Calculated properties

When a surface Zn atom (bonded to 3 O, and to Cl of the adsorbate; 1.6 Å below the adsorbate-free surface's top heavy atom) beside reacted SiMe3Cl (split into C3H10OSi (with OH from the slab, with no bond to the surface) and Cl (on Zn)) on wurtzite ZnO(10-10) hydroxylated to 3.0 terminal and 3.0 bridging OH plus 3.0 adsorbed H2O per nm² (coverage 0.75 per nm²) is calculated with HSE06 ΔSCF on r²SCAN+rVV10 geometries (remark: its lab check passed, but had no case like this; its calibration, in a metal, may not carry over; other products may be lower), the EB(Zn 2p3/2) (adsorbate-free surface E_vac = 0, calibrated to one experimental line) is 1026.45 eV.
We ran B2GP-PLYP-D3(BJ)//ωB97X-D3(BJ) on the gas-phase dissociative electron attachment e⁻ + LaCp2Br → LaCpBr + Cp⁻ (remark: not checked against measurements) and found that its 0 K thermochemical limit for the reaction is 2.77 eV.
When the point defect Hg_Mg in periclase (MgO) (charge -1, spin 1/2, about Oh symmetry, nucleus: Hg with 6 O at 2.36 Å, part of the defect and with the most spin) is calculated with PBEsol on HSE06 geometries, the N↑ − N↓ in the atom's Voronoi cell is 0.262 electrons.
When a free-standing 1.03 nm thick (100) film of OsSi (Pm-3m) (7 atomic layers, both faces Si-terminated, 300 K, current along [011]) is calculated with PBEsol on rescaled r²SCAN geometries (remark: not checked against measurements; functionals differ widely on its moments), the ballistic conductance per unit width for a Fermi level shift of -0.2 eV is 10.2 G₀/nm, the ballistic conductance per unit width for a Fermi level shift of -0.1 eV is 10.8 G₀/nm, the ballistic conductance per unit width for a Fermi level shift of +0.1 eV is 12.1 G₀/nm and the ballistic conductance per unit width for a Fermi level shift of +0.2 eV is 10.6 G₀/nm.
We ran HSE06-D3(BJ)//r²SCAN+rVV10 on the reaction Sn(tfac)* + 3 F* → Sn vacancy + SnF3(tfac)(g) (tfac = trifluoroacetylacetonate) at a top Sn atom (originally bonded to 5 O and 1 F) on fluorinated rutile SnO2(110) (9.3 F/nm²) (1.29 nm² cell) (remark: not checked against measurements; sensitive to the slab's thickness) and found that its energy required for desorption of the etch product is 5.21 eV.
When gaseous SiMe3(OtBu) (name: (tert-butoxy)trimethylsilane) is calculated with binary-encounter-Bethe (BEB) theory on G0W0 levels//ωB97X-D3(BJ) (remark: not checked against measurements), the position of the maximum in the electron ionisation cross-section is 73 eV.
We ran HSE06 hybrid DFT on interstitial Cu in alpha-Al2O3 (R-3c) (net spin 1 μB at charge 0 and 0 μB at charge -1, in a metastable form at charge -1) (remark: one charge is never the lowest (negative U); such values missed their lab check) and found that its structural relaxation energy of the q = 0 state from the atomic positions of the q = -1 state is 1.61 eV, its Huang–Rhys S of the final charge state 0 after a vertical transition at the geometry of charge state -1 is 56, its effective vibrational quantum ħΩ at charge 0 along the generalized coordinate Q between charge states 0 and -1 is 23 meV, its structural relaxation energy of the q = -1 state from the atomic positions of the q = 0 state is 1.30 eV, its Huang–Rhys S of the final charge state -1 after a vertical transition at the geometry of charge state 0 is 41 and its effective vibrational quantum ħΩ at charge -1 along the generalized coordinate Q between charge states 0 and -1 is 24 meV.
When P_Si-V_Si in zinc blende SiC (3C polytype, charge -1, spin 1, about Cs symmetry, nucleus: Si with 4 C at 1.82 to 1.91 Å, 3.67 Å from the atom with the most spin) is calculated with DD-PBE0 on HSE06 geometries (remark: the isotropic part lacks core polarization), the isotropic part of the ²⁹Si hyperfine tensor is 11.6 MHz and the b(²⁹Si) (A∥ = a + 2b) is 0.08 MHz.